anatase TiO2, pair made of aluminum substituting for titanium and fluorine substituting for oxygen, defect charge of 0
functional: DFT (r2SCAN)
2-atom average of the Ti net atomic charge (Bader) at 3.2 Å from the defect center: 2.33 e
Bader partial charge q on one oxygen atom lying 3.4 Å from the defect center: -1.17 e
2-atom average of the O net atomic charge (Bader) at 3.5 Å from the defect center: -1.17 e
Bader partial charge q on one titanium atom lying 3.5 Å from the defect center: 2.33 e
Bader partial charge q on one oxygen atom lying 3.6 Å from the defect center: -1.17 e
Bader partial charge q on one oxygen atom lying 4.4 Å from the defect center: -1.15 e

clean TiN(100) surface, surface Ti atom (bonded to 5 N, and to O and Mo of the adsorbate; 0.1 Å above the adsorbate-free surface's top heavy atom) beside the adsorbed product of the step MoO2Cl2 → MoO2Cl* + Cl*, θ = 0.86 nm⁻²
functional: r2SCAN on r2SCAN+rVV10 geometries
remark: the product may have lower forms
ground-state q_Bader(Ti): 1.80 e
Bader charge of Ti with the core hole (hole charge included): 1.46 e

clean (001)-oriented C54 TiSi2 surface, surface Ti atom (bonded to H and 8 Si; 0.1 Å below the adsorbate-free surface's top heavy atom) beside intact adsorbed acetone, θ = 0.64 nm⁻²
functional: r2SCAN on r2SCAN+rVV10 geometries
remark: the thin slab distorts; the surface is metastable, as it has a lower form
ground-state q_Bader(Ti): 1.22 e
Bader charge of Ti with the core hole (hole charge included): 0.81 e

free-standing monolayer 1H-MoS2 with three empty S columns encircling one ring and one adsorbed Ti atom, at its adsorption site
functional: r2SCAN+rVV10
net atomic charge of Ti from Bader analysis: 1.15 e
Hirshfeld-partitioned spin magnetization on Ti: 0.16 μB
total magnetization: 0 μB
minimum Ti–Mo distance: 2.51 Å
minimum Ti–S distance: 2.53 Å